Simulation summary

Task: estimate the r²SCAN+U+rVV10 result for cesium manganese bromide in P6$_{3}$/mmc, No. 194 (at 300 K).
Answer: median phonon mean free path for heat conduction 5.2 nm, median group velocity of heat-carrying phonons 1.6 km/s and median phonon scattering time for heat-carrying modes 2.5 ps

Task: estimate the r²SCAN+U result for nickel molybdate in Cmcm, No. 63 (at 600 K).
Answer: median phonon mean free path for heat conduction 18 nm, median group velocity of heat-carrying phonons 2.9 km/s and median phonon scattering time for heat-carrying modes 5.3 ps